First-principles data

Formula; Symmetry; System; Theory; Remark; Result
anatase TiO2 (I41/amd) with Ta on 3.12% of the Ti sites (9.1×10²⁰ cm⁻³); -; periodic array of neutral dopants, at the undoped r2SCAN lattice, no spin-orbit coupling; r2SCAN meta-GGA; not checked against measurements; number of free electrons per dopant atom 1
reaction MoCp2Cl2* + Si* → MoCp2Cl* + SiCl* on Mo(110) precovered with 11.4 Si per nm²; -; slab area 1.75 × 10⁻¹⁴ cm² per cell; harmonic transition-state theory on RPBE//rev-vdW-DF2; "the surface itself rearranges; may be too fast, as any rise to the separated fragments isn't counted"; "log10 of the site-normalized forward rate constant in s⁻¹ at unit coverages, 200 °C 10.6; log10 of the site-normalized forward rate constant in s⁻¹ at unit coverages, 300 °C 11.2; log10 of the site-normalized forward rate constant in s⁻¹ at unit coverages, 400 °C 11.6"
cubic BN; F4̄3m; interstitial carbon atom, -1 charge state with 1 unpaired e⁻; HSE06 hybrid DFT; from a small supercell, whose images affect the defect strongly; "nearest-neighbor C–N distance 1.30 angstrom; C–N stretching force constant for the nearest N atom 60.9 eV/Å²; radial distance R of the 2 nearest B atoms from C 1.45 angstrom; longitudinal force constant ΦL(C–B) for the 2 B atoms nearest to C 33.6 eV/Å²"
reaction SiF* → F* + Si* on Si-terminated tetragonal WSi2(112) precovered with 16.9 Si per nm²; -; slab area 1.24 × 10⁻¹⁴ cm² per cell; rev-vdW-DF2; "this method missed its lab check on clean surfaces' barriers; the surface itself rearranges; the layer rearranges into a lower form than its reference; the layer has a lower arrangement that the search missed; counts from the reactant's rearranged layer"; activation energy from the adsorbed reactant 1.45 eV
monoclinic ZrO2; P21/c; Se on O's site, charge +1, spin 1/2, on the O site with 3 Zr at a mean 2.09 Å, about C1 symmetry, nucleus: O with 4 Zr at 2.14 to 2.36 Å, 2.96 Å from the atom with the most spin; r2SCAN on HSE06 geometries; "this charge is never the stable one; in a test radical the isotropic part was over 25% off the all-electron value"; "a_iso(¹⁷O) -10.1 MHz; electron–nuclear dipolar coupling constant T for ¹⁷O (A∥ = A_iso + 2T) -2.94 MHz"
am-InGaZnO₄; -; "In atom (with a share of the trapped electrons; neighbours O at 2.12, 2.13, 2.21 and 2.27 Å; nearest metal In at 2.83 Å; 1.78 Å from the defect) at an O vacancy with one H 3.5 Å away (charge -1; as H on metal; the missing O was bonded to 3 In and 1 Ga; the metals nearest to the vacant site are In at 1.6 Å, In at 1.8 Å, In at 2.2 Å, Zn at 3.5 Å and Ga at 3.6 Å)"; LAK on r2SCAN geometries; "such values missed their lab check, which had only other elements; a learned potential made the glass; metals trap two of the electrons, and in HSE06 such forms are almost never as stable as charge +1"; "¹¹⁵In quadrupolar coupling constant C_Q -123 MHz; quadrupolar asymmetry parameter ηQ 0.64"
MoBr₄ on N(CH₃)₂-covered, Si-terminated Mo₃Si(110) (N(CH₃)₂ coverage 3.7 nm⁻²); -; slab area 1.35 × 10⁻¹⁴ cm² per cell; RPBE//rev-vdW-DF2; "the same calculation in rev-vdW-DF2 missed its lab check on clean surfaces; the layer rearranges into a higher form than its reference, and a lower one may exist; the search may have missed a lower arrangement of the layer"; adsorption energy E_ads (negative = bound) 0.87 eV
O vacancy with 2 N in place of 2 O beside it near the interface of amorphous Al₂O₃ on amorphous InGaZnO₄; -; depth in a-Al₂O₃ = 0.6 Å, relative to interface 1; HSE06 hybrid DFT; "one site in one model; shallow levels aren't counted; involves a charge at which two N have bonded as N2 or its anion; includes a wider rearrangement of the stack"; q(EF = E_VBM), a-InGaZnO₄ 6 e